orthorhombic LaThW₂B₈ (Amm2, No. 38) | GGA-PBEsol | average DOS within approximately ±0.4 eV of the Fermi level: 0.237 states/eV per atom